Simulation summary

We ran PET-OMat-S (machine-learned potential) on the Mn$_\text{Co}$ defect in Co$_{2}$ZrSi$_{2}$ [I4/mmm, no. 139] (1-in-10 replacement) and found that its substitution energy is 0.62 eV. When the B$_\text{C}$ defect (next to 4 Nb and 2 Ta) in ordered Ta$_{0.6}$Nb$_{0.4}$C [I4/mmm, no. 139] (x_B = 20%) is calculated with PBE, the lattice constant a is 3.183 Å, the lattice constant c is 22.54 Å, the mean distance from the doped site to its 6 nearest neighbours is 2.263 Å and the change in volume per atom is 1.554 %. We ran optB88-vdW on an isolated sheet of PtS$_{2}$ [P-3m1, no. 164] (3 ML) and found that its electron affinity is 4.85 eV. We ran LDA on a sheet of YZrCl2 [R3m] (1 layer) and found that its cleavage energy is 0.20 J/m2. We ran r2SCAN+rVV10 on ZrRuNiSi$_{2}$(100) surface [I-4m2, no. 119] (7.7 Å thin film) and found that its theoretical band gap is 0.00 eV. When ordered Si$_{1.5}$Ge$_{0.5}$C(110) surface [C222$_{1}$, no. 20] (9.1 Å thin film) is calculated with PBE, the electron affinity is 4.14 eV. We ran PBEsol on a neutral As vacancy in Al5As2Sb3 [I-4m2] (30-atom cell, from the pure elements) and found that its formation energy is 3.64 eV. We ran HSEsol on a sheet of GeSb2SeTe3 [R3m] (1 layer) and found that its theoretical smallest direct gap is 0.519 eV.